MACE-MPA-0 (machine-learned potential) gives hexagonal Sc₂GeTe (P6₃/mmc) a lowest optical phonon at the zone centre (negative if imaginary) of 74.95 cm⁻¹. GGA-PBEsol predicts that Cu5Al4 (I4/mmm) has a lowest optical phonon at the zone centre (negative if imaginary) of 125.5 cm⁻¹.